Calculated properties

formula  space group  system  theory  remark  energy of formation [eV]
tetragonal IrBa2O4  #123  neutral V_O defect, 28-atom cell, μi = μi(pure element)  r2SCAN+D3(BJ)-ATM  not the ground state; doubtful: it includes the strain energy of another functional's geometry  3.94
orthorhombic ZnMgTe2  #62  neutral V_Zn defect, 32-atom cell, μi = μi(pure element)  LDA  doubtful: it includes the strain energy of another functional's geometry  2.40
HfV6P4  P-6m2  neutral P vacancy (6-fold site), 33-atom cell, from the pure elements  r2SCAN+SOC  doubtful: it includes the strain energy of another functional's geometry  3.67
trigonal RuNa2F6  #162  neutral Ru_Na defect, 27-atom cell, μi = μi(pure element)  WC  doubtful: it includes the strain energy of another functional's geometry  5.46
tetragonal Au2ZrHf  #99  neutral O_i defect, 32-atom cell, μi = μi(pure element)  TM  doubtful: it includes the strain energy of another functional's geometry  -5.01
monoclinic silver bismuth tungstate (AgBiW2O8)  #12  neutral V_W defect (4-fold site), 24-atom cell, μi = μi(pure element)  HSE06  doubtful: it includes the strain energy of another functional's geometry  15.60
TaRuB  Pmma  neutral Ru vacancy (3-fold site), 36-atom cell, from the pure elements  r2SCAN+SOC  doubtful: it includes the strain energy of another functional's geometry  2.48
rhombohedral HfLi2TeO6  #146  neutral V_Hf defect, 70-atom cell, μi = μi(pure element)  LDA  doubtful: it includes the strain energy of another functional's geometry  18.48
orthorhombic AlGaScN3  #36  neutral V_N defect (next to 2 Al and 2 Ga), 24-atom cell, μi = μi(pure element)  HSE06  doubtful: it includes the strain energy of another functional's geometry  4.59
tetragonal Ga2AgAu7Sb2  #139  neutral C_i defect, 24-atom cell, μi = μi(pure element)  r2SCAN+SOC  doubtful: it includes the strain energy of another functional's geometry  3.11
orthorhombic AgPd2Sr5  #69  neutral Sr_i defect, 32-atom cell, μi = μi(pure element)  r2SCAN+SOC  doubtful: it includes the strain energy of another functional's geometry  2.47
tetragonal Pt2RuSc3  #123  neutral V_Pt defect, 24-atom cell, μi = μi(pure element)  PET-OMAD-S (machine-learned potential)  -  2.59
Ti6TaAlC4  P-6m2  neutral H interstitial, 48-atom cell, from the pure elements  r2SCAN+D3(BJ)-ATM  -  -0.79
tetragonal Pt14HfMg  #123  neutral V_Pt defect (site 4 of 5), 32-atom cell, μi = μi(pure element)  PBEsol  -  1.51
tetragonal Sn3InAg12  #123  neutral V_Ag defect (site 4 of 5), 32-atom cell, μi = μi(pure element)  PBEsol  -  0.60
YLu2ScO6  R3  neutral Lu vacancy (site 2 of 2), 30-atom cell, from the pure elements  PBEsol  -  13.25
cubic Cu7Ge  #225  neutral V_Cu defect (next to 12 Cu), 32-atom host supercell, Ge-rich regime  r²SCAN  -  0.86
tetragonal AlCu2Ti  #99  neutral V_Cu defect (next to 1 Al, 4 Cu and 4 Ti), 48-atom cell, μi = μi(pure element)  r²SCAN  doubtful  1.32
tetragonal W2NbVO10  #99  neutral Vac_O defect (next to 1 Nb), 28-atom cell, μi = μi(pure element)  r²SCAN  doubtful  5.76
hexagonal GaPdLa  #187  neutral H_i defect, 36-atom cell, μi = μi(pure element)  PBEsol  -  -0.40
tetragonal Bi2CdMgCs2  #115  neutral Cd_Mg defect, 24-atom cell, μi = μi(pure element)  PET-OMAD-S (machine-learned potential)  -  0.54
InBi3Sb2Te9  -  neutral V_Te defect (site 7 of 9) in a sheet, 30-atom cell, μi = μi(pure element)  LDA  doubtful: it includes the strain energy of another functional's geometry  1.27
cubic BiZr6Sb  #200  neutral Bi_Sb defect, 32-atom cell, μi = μi(pure element)  LDA  doubtful: it includes the strain energy of another functional's geometry  0.60
orthorhombic barium sulfate (BaSO4)  #62  neutral V_O defect (site 2 of 3), 48-atom cell, μi = μi(pure element)  optB88-vdW  doubtful: it includes the strain energy of another functional's geometry  2.63
monoclinic KAsS3  #4  neutral V_As defect, 30-atom cell, μi = μi(pure element)  HSE06  doubtful: it includes the strain energy of another functional's geometry  1.88
rhombohedral SnSrK2Br6  #146  neutral V_Br defect (site 2 of 2), 30-atom cell, μi = μi(pure element)  PBEsol  -  3.42
TiSnPt2Se8  C2/m  neutral Sn interstitial, 24-atom cell, from the pure elements  LDA  doubtful: it includes the strain energy of another functional's geometry  0.08
InPb2I5  Fmmm  neutral Pb vacancy (site 2 of 2), 32-atom cell, from the pure elements  PET-OMAD-S (machine-learned potential)  doubtful: the cell's symmetry or starting geometry may have kept it from a lower structure  1.89
trigonal Ga5InN5Sb  #156  neutral V_N defect (site 1 of 5), 36-atom cell, μi = μi(pure element)  PET-OMAD-S (machine-learned potential)  -  2.35
tetragonal AlNi4Y2Si3  #115  neutral Al_Y defect, 30-atom cell, μi = μi(pure element)  r²SCAN  -  3.41
triclinic Pb8S4Se3Te  #2  neutral V_S defect (site 2 of 2), 32-atom cell, μi = μi(pure element)  r²SCAN  -  2.48
orthorhombic TlGeI3  #62  neutral V_Ge defect, 40-atom cell, μi = μi(pure element)  LDA  -  1.84